Calculated properties

compound; space group; method; result
SrAuZn; Pnma; r2SCAN meta-GGA; "average partial charge on strontium by Bader partitioning 1.37 e; average partial charge on gold by Bader partitioning -1.32 e; average partial charge on zinc by Bader partitioning -0.05 e"
VCr2Si; P42/mmc; r2SCAN meta-GGA; "average partial charge on vanadium by Bader partitioning 0.68 e; average partial charge on chromium by Bader partitioning 0.21 e; average partial charge on silicon by Bader partitioning -1.10 e"
K2HAt; Pnma; r2SCAN+rVV10; "average partial charge on potassium by Bader partitioning 0.80 e; average partial charge on hydrogen by Bader partitioning -0.77 e; average partial charge on astatine by Bader partitioning -0.82 e"
MnFe₃Ga; #11; r2SCAN meta-GGA; "average partial charge on manganese by Bader partitioning 0.30 e; average partial charge on iron by Bader partitioning -0.04 e; average partial charge on gallium by Bader partitioning -0.19 e"
Mg₃Au₄In₇; #12; r2SCAN meta-GGA; "average partial charge on magnesium by Bader partitioning 1.55 e; average partial charge on gold by Bader partitioning -1.39 e; average partial charge on indium by Bader partitioning 0.13 e"
LiTaO3; R3m; r2SCAN meta-GGA; "average partial charge on lithium by Bader partitioning 0.92 e; average partial charge on tantalum by Bader partitioning 3.04 e; average partial charge on oxygen by Bader partitioning -1.32 e"
Cm₂Sb; #139; r2SCAN+rVV10; "Bader partial charge averaged over Cm sites 0.85 e; average partial charge on antimony by Bader partitioning -1.69 e"
Ti2CuAl3; R-3m; r2SCAN meta-GGA; "average partial charge on titanium by Bader partitioning 1.03 e; average partial charge on copper by Bader partitioning -2.34 e; average partial charge on aluminum by Bader partitioning 0.09 e"
MgRuP; P-62m; r2SCAN meta-GGA; "average partial charge on magnesium by Bader partitioning 1.66 e; average partial charge on ruthenium by Bader partitioning -0.50 e; average partial charge on phosphorus by Bader partitioning -1.16 e"
La4CuSi3; Pmm2; r2SCAN meta-GGA; "average partial charge on lanthanum by Bader partitioning 1.20 e; average partial charge on copper by Bader partitioning -1.01 e; average partial charge on silicon by Bader partitioning -1.26 e"
MnAg₄Au₃; #12; r2SCAN meta-GGA; "average partial charge on manganese by Bader partitioning 0.81 e; average partial charge on silver by Bader partitioning 0.03 e; average partial charge on gold by Bader partitioning -0.32 e"
Ba₂La₂Se₅; #64; r2SCAN+rVV10; "average partial charge on barium by Bader partitioning 1.43 e; average partial charge on lanthanum by Bader partitioning 1.83 e; average partial charge on selenium by Bader partitioning -1.30 e"